We ran PBE on Ta2Os4IrPt (space group I4/mmm) and found that its net moment is 0.00 μB per atom.
When HoCuSb2 (space group P4/nmm, no. 129) is calculated with r2SCAN, the centre of the filled Cu d states is -3.30 eV.
When K2CrCl4 (space group I4/mmm, no. 139) is calculated with r2SCAN, the net moment is 0.57 μB per atom.
We ran HSE06 on CaGeN2 (space group I-42d, no. 122) and found that its energy of formation is -0.66 eV per atom.
When wolframite-type MnReO4 is calculated with r²SCAN+rVV10, the computed band gap is 0.00 eV.
When KCaPd2H6 (space group Fm-3m, no. 225) is calculated with r2SCAN, the volume is 10.4 Å³ per atom.
We ran r2SCAN on double perovskite Pr2MgIrO6 (remark: 4f moments left out; the magnetic order is undecided) and found that its largest atomic moment is 0.47 μB, its magnetisation is 0.09 T and its lead of parallel spins over the best other order is 0.0 meV per magnetic atom.
We ran HSE06 on SrLuAlO4 (space group C2/m, no. 12) and found that its computed band gap is 5.02 eV.
When MgS2O7 (space group P-1, no. 2) is calculated with r2SCAN, the computed least direct gap is 6.54 eV.
When Th4Ni3Ir (space group P2_1/m, no. 11) (no spin) is calculated with r2SCAN, the volume is 22.0 Å³ per atom.
We ran r2SCAN on LuMn4Si2 (space group P4_2/mnm, no. 136) and found that its volume is 15.4 Å³ per atom.
We ran r²SCAN+rVV10 on TlEuI3 (space group Cmcm) and found that its volume is 41.2 Å³ per atom.
When Cs2Mn4SnSb2 (space group I4/mmm, no. 139) is calculated with r²SCAN+rVV10, the volume is 29.1 Å³ per atom.
We ran r²SCAN+D4 on alpha-GeS and found that its net moment is 0.00 μB per atom.
When TiBe4Zn (space group Cmmm, no. 65) is calculated with r2SCAN, the volume is 10.4 Å³ per atom.
We ran r²SCAN+rVV10 on Cs2CdZn3Bi4 (space group Ibam, no. 72) and found that its energy of formation is -0.25 eV per atom.